Computed values

formula	space group	case	theory	remark	result
monoclinic Y2O3	C2/m	P substituting for O (site 5 of 5), 1 in 18	PBE	-	net spin magnetic moment per cell 1 μ_B; highest spin magnetic moment among all atomic sites 0.424 μ_B
CaIrO3	Cmcm	neutral B interstitial, 30-atom cell	LDA	doubtful	net spin magnetic moment per cell 0.000 μ_B
calcite-type ScBO3	-	Sn_Sc, 12.5% Sn-doped	PBEsol	-	net spin magnetic moment per cell 0.925 μ_B; highest spin magnetic moment among all atomic sites 0.353 μ_B
FeNiSb	R3m	neutral V_Fe, supercell of 24 atoms	PBEsol	doubtful: the moment doesn't fit the electron count, so bands are partly filled on this k-mesh	net spin magnetic moment per cell 3.742 μ_B; highest spin magnetic moment among all atomic sites 2.949 μ_B
ordered W0.5Mo0.5S0.5Te1.5	P3m1	neutral V_S, supercell of 24 atoms	HSEsol	doubtful	net spin magnetic moment per cell 0.500 μ_B; highest spin magnetic moment among all atomic sites 0.233 μ_B
C	-	P_C in a sheet, sublattice concentration 1/32	r²SCAN	-	net spin magnetic moment per cell 1 μ_B; highest spin magnetic moment among all atomic sites 0.122 μ_B
Al2Sc2YN5	R3m	neutral V_Al (site 1 of 2), supercell of 40 atoms	PBEsol	doubtful: the moment doesn't fit the electron count, so bands are partly filled on this k-mesh	net spin magnetic moment per cell 1.568 μ_B; highest spin magnetic moment among all atomic sites 0.175 μ_B
Ta2O5	Cmmm	neutral Ta vacancy, 28-atom cell	PBEsol	doubtful: the moment doesn't fit the electron count, so bands are partly filled on this k-mesh	net spin magnetic moment per cell 1.924 μ_B; highest spin magnetic moment among all atomic sites 0.825 μ_B
ordered Sn0.25Si0.25Ge0.5	P3m1	As_Ge (next to 4 Si), sublattice concentration 1/16	PBE	doubtful: the moment doesn't fit the electron count, so bands are partly filled on this k-mesh	net spin magnetic moment per cell 0.671 μ_B; highest spin magnetic moment among all atomic sites 0.054 μ_B
ordered WS0.5SeTe0.5	P3m1	Br_Se (site 3 of 4), 25% Br-doped	rev-vdW-DF2	doubtful	net spin magnetic moment per cell 0.283 μ_B; highest spin magnetic moment among all atomic sites 0.187 μ_B
beta-Si3N4	P63/m	neutral V_N (site 2 of 2), supercell of 28 atoms	WC	-	net spin magnetic moment per cell 1 μ_B; highest spin magnetic moment among all atomic sites 0.200 μ_B
InAlPAs	R3m	neutral As interstitial, 32-atom cell	PBE	doubtful	net spin magnetic moment per cell 0.177 μ_B; highest spin magnetic moment among all atomic sites 0.035 μ_B
chalcopyrite CuInSe2	I-42d	neutral Cu-on-In antisite, 32-atom cell	PBE+D3	doubtful: the moment doesn't fit the electron count, so bands are partly filled on this k-mesh	net spin magnetic moment per cell 0.579 μ_B; highest spin magnetic moment among all atomic sites 0.053 μ_B
ordered CdS0.5Se0.5	P3m1	neutral V_Cd (next to 4 S), supercell of 32 atoms	PBEsol	doubtful: the moment doesn't fit the electron count, so bands are partly filled on this k-mesh	net spin magnetic moment per cell 0.597 μ_B; highest spin magnetic moment among all atomic sites 0.062 μ_B
spinel Cr2CdS4	-	neutral V_Cr, supercell of 28 atoms	PBE	-	net spin magnetic moment per cell 18 μ_B; highest spin magnetic moment among all atomic sites 2.707 μ_B
ZrSiC2	P3m1	As_C (site 2 of 6), sublattice concentration 1/24	PBEsol	doubtful: the moment doesn't fit the electron count, so bands are partly filled on this k-mesh	net spin magnetic moment per cell 0.501 μ_B; highest spin magnetic moment among all atomic sites 0.018 μ_B
GaFe3O6	R3	Cd_Ga, sublattice concentration 1/4	PBE	-	net spin magnetic moment per cell 19 μ_B; highest spin magnetic moment among all atomic sites 3.795 μ_B
glaserite-type K1.5Na0.5CrO4	-	Br_O (2-fold site), 12.5% Br-doped	PBE+U	-	net spin magnetic moment per cell 1 μ_B; highest spin magnetic moment among all atomic sites 1.050 μ_B
monoclinic ZrO2	P21/c	N_O (4-fold site), 6.25% N-doped	PBE	-	net spin magnetic moment per cell 1 μ_B; highest spin magnetic moment among all atomic sites 0.431 μ_B
SnMgN2	R3m	neutral Mg_Sn, supercell of 64 atoms	HSE06	-	net spin magnetic moment per cell 2 μ_B; highest spin magnetic moment among all atomic sites 0.689 μ_B
WMoS2Te2	P3m1	neutral Te vacancy (next to 3 Mo), 24-atom cell	rev-vdW-DF2	doubtful	net spin magnetic moment per cell 0.125 μ_B; highest spin magnetic moment among all atomic sites 0.038 μ_B
GeSb2S4	R3m	Ti_Sb (site 1 of 2), sublattice concentration 1/8	LDA	doubtful	net spin magnetic moment per cell 0.001 μ_B; highest spin magnetic moment among all atomic sites 0.001 μ_B
HfSSe	P3m1	P_Se, sublattice concentration 1/9	r2SCAN+D3(BJ)	doubtful	net spin magnetic moment per cell 0.480 μ_B; highest spin magnetic moment among all atomic sites 0.078 μ_B
MgO	P42/mnm	neutral V_Mg, supercell of 32 atoms	PBEsol	-	net spin magnetic moment per cell 2 μ_B; highest spin magnetic moment among all atomic sites 0.357 μ_B
SrLaAlO4	I4mm	N substituting for O (site 2 of 3), 1 in 20	PBEsol	-	net spin magnetic moment per cell 1 μ_B; highest spin magnetic moment among all atomic sites 0.563 μ_B
ordered Sn0.5Si0.5O2	P-421m	neutral V_Sn, supercell of 24 atoms	PBEsol+D3	-	net spin magnetic moment per cell 3.927 μ_B; highest spin magnetic moment among all atomic sites 0.513 μ_B
hexagonal GdCl3	-	Sr_Gd, 16.7% Sr-doped	PBE	doubtful	net spin magnetic moment per cell 35.61 μ_B; highest spin magnetic moment among all atomic sites 6.779 μ_B
ordered InSe0.5S0.5	P-6m2	neutral V_In (next to 1 In and 3 S), supercell of 32 atoms	PBE+D3(BJ)	doubtful: the moment doesn't fit the electron count, so bands are partly filled on this k-mesh	net spin magnetic moment per cell 0.583 μ_B; highest spin magnetic moment among all atomic sites 0.047 μ_B
VTiHf2O8	P1	neutral v_O (next to 2 Hf and 1 V), supercell of 36 atoms	PBEsol	doubtful: it relaxed to a cell whose proportions differ from the given one's by over 8%	net spin magnetic moment per cell 3 μ_B; highest spin magnetic moment among all atomic sites 0.986 μ_B
SnMgP2	P3m1	C_P (next to 1 Mg and 3 Sn), sublattice concentration 1/18	vdW-DF-cx	doubtful	net spin magnetic moment per cell 0.011 μ_B; highest spin magnetic moment among all atomic sites 0.001 μ_B
Fe2Sr3O5Br2	I4/mmm	Ni_Fe, sublattice concentration 1/4	HSE06	not the ground state	net spin magnetic moment per cell 14 μ_B; highest spin magnetic moment among all atomic sites 3.811 μ_B
ordered Mg0.5Zn0.5S0.25Se0.75	P3m1	Al_Zn (next to 4 Se), 12.5% Al-doped	HSE06	doubtful	net spin magnetic moment per cell 0.000 μ_B; highest spin magnetic moment among all atomic sites 0.000 μ_B